Compound & System & Theory & Nearest-neighbour Rh–O distance, charge state 0 [Å] & Distance of the Rh atom from the lattice site, charge 0 [Å] & Nearest-neighbour Rh–O distance, charge state -1 [Å] & Distance of the Rh atom from the lattice site, charge -1 [Å] & Nearest-neighbour Rh–O distance, charge state -3 [Å] & Distance of the Rh atom from the lattice site, charge -3 [Å] \\
\hline
normal spinel Al$_2$MgO$_4$ & Rh$_{Mg}$ defect & DD-RSH-CAM & 2.06 & 0.00 & 2.12 & 0.09 & 1.94 & 0.83 \\